monoclinic ZrPtS2Se2 (space group No. 6), two-dimensional crystal, layer count 2 | rev-vdW-DF2 (remark: doubtful) | mean electron mass: 0.43 electron masses
rhombohedral ordered Na0.5Li0.5TaO3 (space group No. 146) | r²SCAN+D3(BJ) | mean electron mass: 2.52 electron masses
orthorhombic LaY2NbO7 (space group No. 63) | DFT (PBEsol) (remark: doubtful) | mean electron mass: 1.79 electron masses
La6Ag2SiGeS14 (space group P3) | SCAN | mean electron mass: 0.98 electron masses
rhombohedral ordered Zn0.75Cd0.25Cl2 (space group No. 166) | GLLB-SC | mean electron mass: 0.43 electron masses
orthorhombic ordered TiNCl0.75Br0.25 (space group No. 42) | DFT-LDA (remark: doubtful) | mean electron mass: 0.28 electron masses
LaYZr2O7 (space group Imma) | LAK | mean electron mass: 0.86 electron masses
hexagonal bismuth telluride iodide (space group No. 186), two-dimensional crystal, 1 ML | PBEsol+D3 | mean electron mass: 0.19 electron masses